DD-PBE0 on HSE06 geometries gives In(Si)–B(Si) in Si-I (charge -1, spin 1/2, about C3v symmetry, nucleus: In with 1 B at 2.46 Å and 3 Si at 2.56 Å, part of the defect, 2.46 Å from the atom with the most spin) a net spin within the atom's Voronoi cell of 0.096 electrons.

r2SCAN on HSE06 geometries predicts that the F(C) defect in 4H-SiC (4H polytype, charge 0, spin 1/2, on the quasi-cubic site of C, about Cs symmetry, nucleus: Si with 4 C at 1.88 to 1.89 Å, 4.93 Å from the atom with the most spin, mean of 2 alike) has a net spin within the atom's Voronoi cell of 0.009 electrons.